First-principles data

| Crystal | Theory | Remark | Enthalpy change of the reaction at 298 K [eV] |
|---|---|---|---|
| reaction Mo(CH2CHCH2)Cp(CO)2(g) + 1/8 (CH3)3CNH2(g) → Mo(s) + 11/4 CH3CCH(g) + 1/8 CH3CN(g) + 2 CO(g) | ωB97M-V with measured sublimation enthalpies | this method missed its lab check | 4.38 |